DFT results

| formula | space group | system | method | remark | result |
|---|---|---|---|---|---|
| Hf2ZrNbN4 | P-6m2 | - | HSE06 hybrid DFT | - | cell volume per atom 11.3 Å^3/atom |
| ordered RhCd0.5Hg1.5 | Cmmm | - | DFT (PBEsol) | - | mean density of states in a window of roughly ±0.2 eV centred on EF 0.370 states/eV per atom |
| Hf2ZrSSe5 | Cm | - | rVV10 | without LO-TO splitting | maximum zone-center phonon frequency (no LO-TO splitting) 278 cm⁻¹ |
| CN2OS2 | P2_12_12_1 | - | PBEsol+D3 | doubtful: it relaxed to a cell whose proportions differ from the given one's by over 8% | electron effective mass 1.92 m0 |
| TaMoS3Te | P3m1 | -1% biaxial strain in the (0001) plane | r²SCAN+rVV10 | doubtful: a missing or small moment may come from starting with too little spin, or none | magnetization M 0.00 μB/atom |
| La2Ni2GeAs | P-6m2 | - | HSEsol | - | cell volume per atom 20.2 Å^3/atom |
| TiPt2In | Fm-3m | - | HSE06 hybrid DFT | - | calculated Eg 0.00 eV |
| PdRh2Pt | I-4m2 | - | SevenNet-l3i5 (machine-learned potential) | - | B0 233 GPa |
| SrMn2C2 | I4/mmm | - | MACE-MPA-0 (machine-learned potential) | - | B0 116 GPa |
| Sc2S | P6_3/mmc | cell parameters taken from Sc2Se | r²SCAN+rVV10 | - | mean density of states in a window of roughly ±0.2 eV centred on EF 1.662 states/eV per atom |
| RbAlBr3Cl3 | P1 | - | MACE-MPA-0 (machine-learned potential) | - | Debye temperature from elastic constants 107.5 K |
| Mg2Mn2SeTe3 | P-4m2 | cell parameters taken from Mg2Zn2SeTe3 | PBEsol+DMFT | - | largest persistent d-electron local moment in the paramagnet 4.809 Bohr magnetons; maximum short-time (τ = 0) d-shell moment 4.829 Bohr magnetons |
| BaSrCu3O5 | Amm2 | - | DFT (PBEsol) | - | mean density of states in a window of roughly ±0.2 eV centred on EF 0.328 states/eV per atom |
| KHI2 | I4/mcm | - | DFT-LDA | - | calculated lowest direct bandgap 3.805 eV |
| Ba2SrLu4O9 | R3 | - | HSE06 hybrid DFT | - | calculated Eg 5.08 eV |
| Ru3Al2Si | Cmmm | - | MS0 | - | calculated Eg 0.00 eV |